Computed values

When an O atom (bonded to 1 In and 3 Zn; 3.26 Å from the defect) at interstitial H (charge -1; as H on metal; nearest metals Zn at 1.7 Å, In at 1.8 Å, Ga at 3.0 Å, Zn at 3.0 Å and Ga at 3.5 Å) in amorphous InGaZnO₄ generated with a cooling rate of 270 K/ps is calculated with HSE06 on r2SCAN geometries (remark: such values missed their lab check; a learned potential made the glass; usually not the lowest form at this charge), the ¹⁷O quadrupolar coupling constant C_Q is 3.75 MHz.